1. a free-standing (101) film of 8 cation layers cut from polar orthorhombic (Pca21) ZrO2, polar axis c, with 2 × (F⁻ added on the positive face and O replaced by F on the negative face) per 37 Å² cell: one-shot HSE06 on r2SCAN+rVV10 orbitals and geometries (remark: not checked against measurements; includes the effect of the field from its faces' net charge) area-normalized excess energy ΔE/2A (average of both faces, relative to the crystal and free HF and H2O at 0 K) 0.568 J/m^2, energy with respect to the bulk monoclinic (P21/c) phase and isolated HF and H2O molecules at 0 K 226.6 meV per cation, total-energy change from the pristine slab per charge pair introduced at the surfaces, with HF as reactant and H2O as product (negative = exothermic) -2.806 eV
2. unsupported (001) nanosheet comprising 6 cationic layers of orthorhombic Pca21-Hf0.5Zr0.5O2, polar c axis, alternating Hf and Zr planes, 1 O per 26 Å² cell on each surface replaced by 2 F apiece, surfaces labeled by the as-cut polarization: LDA on r2SCAN+rVV10 geometries (remark: not checked against measurements; the film left that phase as it relaxed, and what it became depends on the search) area-normalized excess energy ΔE/2A (average of both faces, relative to the crystal and free HF and H2O at 0 K) 0.089 J/m^2, energy with respect to the bulk monoclinic (P21/c) phase and isolated HF and H2O molecules at 0 K 68.4 meV per cation, difference in vacuum energy level, positively poled face minus negatively poled face -0.16 eV
3. free-standing (001) slab of antipolar orthorhombic (Pbca) HfO2 with 2 cation layers, clean slab, indexed to a 10.0 × 5.2 × 5.0 Å bulk cell: PBEsol on r2SCAN+rVV10 geometries (remark: not checked against measurements; the film left that phase as it relaxed, and what it became depends on the search) slab energy in excess of the bulk crystal divided by the total area of both surfaces 1.408 J/m^2, E − E(bulk monoclinic P21/c) 1185.5 meV per cation, abs. face-to-face vacuum-level offset 0.00 eV